Simulation summary

gaseous SF6
functional: PBE0-D3(BJ)
S-F bond length (central atom to ligand): 1.566 Å
intrinsic atomic orbital charge on the central S: 2.75 e
Bader partial charge on the S centre: 4.13 e